Simulation summary

With one-shot HSE06 on r2SCAN+rVV10 orbitals and geometries, we obtain for a freestanding (001)-oriented HfO₂ thin film 6 cation layers thick, cut from the ferroelectric orthorhombic Pca2_1 phase (polar c axis, 1×2 supercell, 2 OH⁻ adsorbed on the positive surface and as many H⁺ on the negative surface per 52 Å² cell) (remark: not checked against measurements; sensitive to the arrangement of H; the k-mesh can miss a band edge) an ionization potential of the positively poled surface of 7.66 eV, an E_vac − E_VBM at the negative polar surface of 6.58 eV, an electron affinity χ of the positively poled surface of 2.40 eV, a depth of the conduction band minimum below the vacuum level of the negative polar face of 1.32 eV and a calculated band gap (counting any surface states) of 5.26 eV. With HSE06 on r2SCAN+rVV10 geometries, we obtain for a free-standing (011) slab of nonpolar orthorhombic (Pbcn) ZrO₂ with 3 cation layers (Miller indices referred to a 5.0 × 5.6 × 5.2 Å cell, clean surface) (remark: not checked against measurements; the Pbcn crystal isn't quite a minimum; the film left that phase as it relaxed, and what it became depends on the search; the k-mesh can miss a band edge) an ionisation energy (mean of both faces) of 8.36 eV, an electron affinity averaged over both surfaces of 3.08 eV and a calculated band gap (counting any surface states) of 5.29 eV.